Calculated properties

- Ca2Th3P4 [R-3m, #166]: r2SCAN, from the optical spectrum ωp,intra 3.22 eV